Simulation summary

- aqueous [Cr(NH3)(H2O)5]²⁺, octahedral, quintet: B3LYP-D4/C-PCM with 12 explicit outer waters mean chromium–ammonia bond length 2.128 angstrom, average Cr–OH₂ bond length 2.270 angstrom, number of H-bonds donated to outer-shell waters 11, count of accepted hydrogen bonds from outer-sphere water 4